DFT-HSE06 predicts that an O vacancy with added Cl near the interface of amorphous HfO2 on amorphous In3GaZn2O8 (0.1 Å into the amorphous HfO2 from interface 1) (remark: one site in one model; shallow levels aren't counted) has a stable charge state q for any E$_{F}$ in the a-In$_{3}$GaZn$_{2}$O$_{8}$ gap of 1 e.